DFT results

Within DFT (PBEsol), V5Ir (Cmmm) is found to have a bulk modulus of 238 GPa. Within DFT-LDA, YAgSeS (Cm) is found to have a volume of 23 Å³ per atom. Within DFT (r2SCAN), ordered Tl2Sb0.5As0.5Bi (I-4) is found to have a volume of 37 Å³ per atom. Within TASK, Rb3Br2Cl (Cmcm) is found to have a mean electron mass of 0.44 electron masses.